Simulation summary

1. ordered Mg$_{0.5}$Zn$_{0.5}$O in Pmmn, No. 59, (100) biaxial strain, ε = +2%: PBEsol volume 9.8 Å3/atom
2. Mg$_6$AgSn in P4/mmm, No. 123: HSE06 ΔH$_f$ -0.10 eV per atom